formula  space group  functional  remark  magnetic moment [Bohr magnetons per atom]
SrCoI4  I41/a, tetragonal  r2SCAN+U+rVV10  -  0.00
CaLaFe2O6  R-3  r2SCAN+U  the magnetic order is undecided  0.40
manganese(III) hydroxide  P1, triclinic  r2SCAN+U+rVV10  -  0.57
Ca2(CN2)F2  P-3m1  r2SCAN meta-GGA  -  0.00
CsCuPdF5  Imma  r2SCAN meta-GGA  -  0.00
LiMo4S8  P-6m2, hexagonal  r2SCAN meta-GGA  -  0.00
GaVMoO7  Ama2, orthorhombic  DFT (PBE)  -  0.00
Cs2LiGaF6  P-3m1, trigonal  PBE0  -  0.00